Compound & System & Functional & Remark & Result \\
\hline
As-site vacancy near the interface of Al$_2$O$_3$ atop As-terminated In$_{0.5}$Ga$_{0.5}$As(001) & interface 1 (Al$_2$O$_3$ on the upper As-terminated (001) face of In$_{0.5}$Ga$_{0.5}$As), 9.7 Å into In$_{0.5}$Ga$_{0.5}$As, bonded to 2 Ga + 2 In & hybrid DFT (HSE06) & one site in one model; this method missed its lab check & effective correlation energy U (charge +2) -0.60 eV; effective correlation energy U (charge +1) 1.33 eV \\
N on Si's site near the interface of SiO2 on the polar faces of 4H-SiC & 0.6 Å into the 4H-SiC from interface 2, the C face, (000-1), of 4H-SiC against SiO2, at a site bonded to 4 C & hybrid DFT (HSE06) & one site in one model; includes a wider rearrangement of the stack; its depth differs with its charge; this method missed its lab check & effective correlation energy U (charge +2) 0.65 eV; effective correlation energy U (charge +1) 2.60 eV \\
nitrogen on the oxygen site near the interface of a-SiO$_2$ on a-InGaZnO$_4$ & 5.5 Å from interface 1 in a-SiO$_2$, coordinated by 2 Si & hybrid DFT (HSE06) & one site in one model; not converged with the cell's size; this method missed its lab check & effective correlation energy U (charge +1) -0.47 eV \\
interstitial In near the interface of amorphous HfO2 on amorphous In3GaZn2O8 & 1.0 Å into the amorphous HfO2 from interface 1, bonded to 4 O at charge +3, bonded to 1 In + 3 O at charge +1 & DFT (r2SCAN) & one site in one model; includes a wider rearrangement of the stack; not converged with the cell's size; the same calculation in HSE06 missed its lab check & effective correlation energy U (charge +2) -0.59 eV \\